r2SCAN+rVV10 with HSE06 band edges predicts that hafnium oxide (1̄11) (baddeleyite structure) covered by palladium(001) has an electron Schottky barrier of 2.60 eV.

r2SCAN+rVV10 with HSE06 band edges gives neodymium(0001) [P6₃/mmc] on top of hafnium disulfide (0001) [P3̄m1] (remark: this method failed a lab check: a barrier's change between two metals on one substrate; 4f levels left out) an electron Schottky barrier of 0.202 eV and a hole Schottky barrier of 1.64 eV.